Calculated properties

hexagonal CoMnSSe [P-6m2] by DFT-PBE (remark: doubtful) → N(E) within ~0.4 eV of EF 0.880 states/eV per atom, spin polarization near the Fermi level 6.75 %, maximum local spin moment 3.759 μB
trigonal magnesium cadmium cobalt oxide MgCd2Co3O6 [P3m1] by DFT-PBE (remark: doubtful) → N(E) within ~0.4 eV of EF 0.404 states/eV per atom, spin polarization near the Fermi level -86.77 %
TiAl [Pmmm], P4/mmm order by DFT (LDA) → N(E) within ~0.4 eV of EF 0.912 states/eV per atom
monoclinic zirconium vanadium nitride ZrV2N3 [C2/m] by DFT-PBE (remark: doubtful: the run may have ended in a false, metastable or unconverged electronic or spin state) → N(E) within ~0.4 eV of EF 0.674 states/eV per atom, maximum local spin moment 0.000 μB
pyrite cobalt disulphide, NM calculation by DFT-PBEsol (remark: doubtful) → N(E) within ~0.4 eV of EF 0.755 states/eV per atom
rhombohedral manganese iron telluride Mn2FeTe3 [R32], -0.75% isotropic strain within the (0001) plane by DFT-r2SCAN → N(E) within ~0.4 eV of EF 0.695 states/eV per atom, spin polarization near the Fermi level -23.38 %, maximum local spin moment 4.041 μB
tetragonal intermetallic Co2ZnSn [P4/mmm], ferromagnetic (110) planes stacked antiferromagnetically by DFT (LDA) → N(E) within ~0.4 eV of EF 0.712 states/eV per atom, maximum local spin moment 0.008 μB
trigonal Ga5InN5Sb [P3m1] by DFT-PBE → N(E) within ~0.4 eV of EF 0.106 states/eV per atom
hexagonal intermetallic VMn2 [P63/mmc] by DFT-PBEsol (remark: doubtful: the average over energy may be far from the value at the Fermi level itself, and can even change the other way) → N(E) within ~0.4 eV of EF 1.476 states/eV per atom
MoAl2 [I41/amd], +2% biaxial strain in the (001) plane by DFT-PBE → N(E) within ~0.4 eV of EF 0.801 states/eV per atom, elastic strain energy 6.276 meV/atom, ⟨σ∥⟩ (tension positive) 3.380 GPa
rhombohedral intermetallic Ti3Mo3Co7 [R3m] by DFT (LDA) → N(E) within ~0.4 eV of EF 1.310 states/eV per atom
orthorhombic chromium vanadium selenide CrVSe4 [Imma], at 2 gigapascals by DFT-r2SCAN → N(E) within ~0.4 eV of EF 0.522 states/eV per atom, spin polarization near the Fermi level 64.37 %, maximum local spin moment 2.698 μB
monoclinic ordered TiGe0.5Si1.5 [P2/c], +2% isotropic strain within the (001) plane by DFT (LDA) → N(E) within ~0.4 eV of EF 0.355 states/eV per atom
rhombohedral Ge3BiGaTe6 [R3m], biaxially strained by +2.4% in the (0001) plane, cell otherwise fixed by rev-vdW-DF2 (remark: doubtful: the average over energy may be far from the value at the Fermi level itself, and can even change the other way) → N(E) within ~0.4 eV of EF 0.383 states/eV per atom
NbW2ReS8 [Pmm2], -2.4% biaxial strain in the (010) plane by rev-vdW-DF2 → N(E) within ~0.4 eV of EF 0.394 states/eV per atom, ⟨σ∥⟩ (tension positive) -5.416 GPa
monoclinic intermetallic La2Pd2ZnSn [Pc] by RPBE → N(E) within ~0.4 eV of EF 0.689 states/eV per atom
orthorhombic ordered NbTi3Si3.5Ge0.5 [Pmmm], sheared by +1.5% between the [100] and [010] axes by DFT-r2SCAN → N(E) within ~0.4 eV of EF 0.550 states/eV per atom, elastic strain energy 0.725 meV/atom, τ 1.046 GPa
TiMo2Ni9 [R3m], +1% uniaxial strain along [0001], other dimensions held by DFT-PBE → N(E) within ~0.4 eV of EF 0.858 states/eV per atom
orthorhombic lithium titanium tungsten oxide LiTiWO5 [Amm2], uniaxial [001] strain of +0.75% by DFT-PBEsol (remark: doubtful) → N(E) within ~0.4 eV of EF 0.297 states/eV per atom
trigonal niobium tungsten molybdenum sulfide NbWMo2S8 [P3m1], +2% isotropic strain within the (0001) plane by DFT-r2SCAN (remark: doubtful) → N(E) within ~0.4 eV of EF 0.185 states/eV per atom
tetragonal AlIn6P5As2 [I4mm] by DFT-PBEsol → N(E) within ~0.4 eV of EF 0.415 states/eV per atom
monoclinic vanadium tungsten titanium oxide V2WTiO8 [Pm], in the Nb2WTiO8 lattice by TPSS → N(E) within ~0.4 eV of EF 0.313 states/eV per atom, spin polarization near the Fermi level 73.17 %, maximum local spin moment 1.693 μB
monoclinic tantalum niobium tungsten oxide Ta2NbWO8 [C2/m], +1.2% isotropic strain within the (001) plane by DFT-PBE → N(E) within ~0.4 eV of EF 0.477 states/eV per atom, elastic strain energy 2.687 meV/atom, ⟨σ∥⟩ (tension positive) 3.201 GPa
monoclinic Sn4Ni3Co3TeS3 [Cm], uniaxial [010] strain of -1.6% by DFT-PBE → N(E) within ~0.4 eV of EF 0.648 states/eV per atom, elastic strain energy 1.404 meV/atom, uniaxial stress σ (positive in tension) -1.830 GPa
monoclinic niobium tungsten telluride NbW3Te8 [Pm] by rev-vdW-DF2 → N(E) within ~0.4 eV of EF 0.352 states/eV per atom
orthorhombic Nb3Au2S6Te [Amm2], in the Ag2Nb3S6Te lattice by DFT (LDA) → N(E) within ~0.4 eV of EF 0.387 states/eV per atom
TaNbN2 [Imm2] by DFT-PBEsol → N(E) within ~0.4 eV of EF 0.093 states/eV per atom, relative energy vs. the P-6m2 ordering with 25% heteroatomic pairs 0.508 meV/atom
tetragonal Ta2Bi3N3O4 [I-4m2] by DFT-r2SCAN → N(E) within ~0.4 eV of EF 0.172 states/eV per atom
Pt2NiAg2Cu7 [Pmm2], -1% biaxial strain in the (001) plane by DFT-r2SCAN → N(E) within ~0.4 eV of EF 0.426 states/eV per atom
Ta2MoCo9 [R3m], +0.8% biaxial strain in the (0001) plane by DFT-PBEsol → N(E) within ~0.4 eV of EF 0.998 states/eV per atom, elastic strain energy 2.457 meV/atom, ⟨σ∥⟩ (tension positive) 4.371 GPa
hexagonal intermetallic Au2HgSn [P-6m2] by DFT-PBEsol → N(E) within ~0.4 eV of EF 0.350 states/eV per atom
hexagonal hafnium tungsten carbide HfW3C2 [P63/mmc], biaxially strained by +2% in the (0001) plane, cell otherwise fixed by vdW-DF-cx → N(E) within ~0.4 eV of EF 0.778 states/eV per atom, elastic strain energy 19.92 meV/atom, ⟨σ∥⟩ (tension positive) 10.80 GPa